{"formula": "In3Hg2Li3Se3S5", "sg": "P1, no. 1", "xc": "TPSS", "remark": "doubtful: it includes the strain energy of another functional's geometry", "formation energy [eV/atom]": -0.73}
{"formula": "HgIn4Te3", "sg": "P2/c, no. 13", "case": "(010)-oriented surface, 8.7 Å thick film", "xc": "PBEsol", "surface energy [J/m^2]": 0.35}
{"formula": "WMoO6", "sg": "Pm", "case": "sheet, 2 layers", "xc": "HSE06@PBE", "remark": "doubtful", "E_vac − E_VBM [eV]": 9.95}
{"formula": "SnInAu4Sb2", "sg": "I4/mmm, no. 139", "xc": "r2SCAN", "formation energy [eV/atom]": -0.09}